Within rev-vdW-DF2, brucite-type H2CoO2 (biaxially strained by +0.8% in the (0001) plane) is found to have a magnetization M of 0.60 μB per atom.